formula  symmetry  system  functional  remark  result
W15Co  Pm-3m  -  DFT (r2SCAN)  -  density of states within about 0.4 eV of the Fermi level 0.500 states/eV per atom; spin polarisation near the Fermi level 2.74 %; largest spin moment on one atom 1.809 μB
Nb2MoReS8  Pmm2  +1.6% strain along [100], no Poisson relaxation  PBE+D3(BJ)  -  density of states within about 0.4 eV of the Fermi level 0.244 states/eV per atom; energy relative to the unstrained cell 2.664 meV/atom; uniaxial stress, positive in tension 3.238 GPa
MgTi2O4 spinel  Fd-3m  -2.4% equibiaxial strain in (001)  PBE+D2  -  density of states within about 0.4 eV of the Fermi level 0.567 states/eV per atom; energy relative to the unstrained cell 7.632 meV/atom; mean in-plane stress, positive in tension -4.762 GPa
HfIr3Rh3As4  Amm2  -2% equibiaxial strain in (100)  DFT-PBE  -  density of states within about 0.4 eV of the Fermi level 0.519 states/eV per atom; energy relative to the unstrained cell 8.576 meV/atom; mean in-plane stress, positive in tension -4.503 GPa
Te  C2/m  at a pressure of 4 GPa  DFT-PBEsol  -  density of states within about 0.4 eV of the Fermi level 0.540 states/eV per atom; enthalpy relative to the Pm-3m structure -24.58 meV/atom
W4CoP  P4/mcc  -  DFT-PBE  -  density of states within about 0.4 eV of the Fermi level 0.506 states/eV per atom
MoReS2Se2  P3m1  -  DFT (LDA)  -  density of states within about 0.4 eV of the Fermi level 0.468 states/eV per atom; largest spin moment on one atom 0.004 μB
W5Mo2N7  P-6m2  at a pressure of 2 GPa  DFT-PBEsol  -  density of states within about 0.4 eV of the Fermi level 0.517 states/eV per atom
HfW3C2  P63/mmc  -2% equibiaxial strain in (0001)  WC  -  density of states within about 0.4 eV of the Fermi level 0.681 states/eV per atom; energy relative to the unstrained cell 14.83 meV/atom; mean in-plane stress, positive in tension -9.387 GPa
Pt2Si  Pnma  keeping the Ni2Si lattice  DFT (LDA)  -  density of states within about 0.4 eV of the Fermi level 0.262 states/eV per atom
CdFeOTe  Cmmm  -  DFT-PBE  -  density of states within about 0.4 eV of the Fermi level 0.809 states/eV per atom; largest spin moment on one atom 2.859 μB
Nb6AlSiC4  P-6m2  -  r2SCAN+rVV10  -  density of states within about 0.4 eV of the Fermi level 0.352 states/eV per atom
NbMo2WSe8  Pmm2  +1.5% (010) biaxial strain, out-of-plane dimension fixed  optB88-vdW  -  density of states within about 0.4 eV of the Fermi level 0.335 states/eV per atom
Sc  Fm-3m  -  WC  -  density of states within about 0.4 eV of the Fermi level 1.792 states/eV per atom
HfZr3Si4  Pmma  -  DFT (LDA)  -  density of states within about 0.4 eV of the Fermi level 0.498 states/eV per atom
Ti3NbO8  P2/m  +3% equibiaxial strain in (100)  DFT-PBE  doubtful  density of states within about 0.4 eV of the Fermi level 0.389 states/eV per atom
Re2SSe3  P-3m1  -  DFT (LDA)  -  density of states within about 0.4 eV of the Fermi level 0.685 states/eV per atom
CaMg  Imma  -  PBE+D3(BJ)  -  density of states within about 0.4 eV of the Fermi level 0.842 states/eV per atom; energy relative to the R-3m order -48.95 meV/atom
CdSn5O6  Pmm2  -3% biaxial strain in the (001) plane  PBE+D3(BJ)  -  density of states within about 0.4 eV of the Fermi level 0.130 states/eV per atom; energy relative to the unstrained cell 16.48 meV/atom; mean in-plane stress, positive in tension -5.502 GPa
CoNb3S6  P6322  +3% equibiaxial strain in (0001)  WC  -  density of states within about 0.4 eV of the Fermi level 0.514 states/eV per atom
IrCo2Cu2Al10  P4mm  +2% equibiaxial strain in (001)  DFT-PBEsol  -  density of states within about 0.4 eV of the Fermi level 0.447 states/eV per atom; energy relative to the unstrained cell 7.620 meV/atom
PbSi5Ge6  P3m1  -  DFT-PBEsol  -  density of states within about 0.4 eV of the Fermi level 0.138 states/eV per atom
Au2CuSn3  C2/m  -2.4% biaxial strain in the (100) plane  BLYP  -  density of states within about 0.4 eV of the Fermi level 0.408 states/eV per atom; energy relative to the unstrained cell 6.368 meV/atom; mean in-plane stress, positive in tension -1.917 GPa
Lu2Bi2AsCl  P3m1  -  DFT (LDA)  -  density of states within about 0.4 eV of the Fermi level 0.627 states/eV per atom
Sr2HfRuO6  I4/m  -  DFT-PBE  -  density of states within about 0.4 eV of the Fermi level 0.282 states/eV per atom; spin polarisation near the Fermi level -69.40 %; largest spin moment on one atom 1.394 μB
Hf3Zr3Al6C10  P3m1  -  DFT-PBE  -  density of states within about 0.4 eV of the Fermi level 0.091 states/eV per atom
Na4Co4PAs3  Pmm2  -  DFT-PBEsol  -  density of states within about 0.4 eV of the Fermi level 0.683 states/eV per atom
WMoTe4  P21/m  -1.2% equibiaxial strain in (001)  optB88-vdW  -  density of states within about 0.4 eV of the Fermi level 0.284 states/eV per atom
MoZr2TiSi8  Amm2  +3.6% shear, axes [100] and [001]  DFT (r2SCAN)  -  density of states within about 0.4 eV of the Fermi level 0.415 states/eV per atom; energy relative to the unstrained cell 6.081 meV/atom; shear stress 3.546 GPa
Mn2AuZn  P4/mmm  -  DFT (LDA)  -  density of states within about 0.4 eV of the Fermi level 0.671 states/eV per atom; largest spin moment on one atom 3.277 μB
Li2AgBi  Pm-3m  -  RPBE  doubtful  density of states within about 0.4 eV of the Fermi level 0.332 states/eV per atom
Mg10ZnPb  P-62m  -  DFT-PBEsol  -  density of states within about 0.4 eV of the Fermi level 0.389 states/eV per atom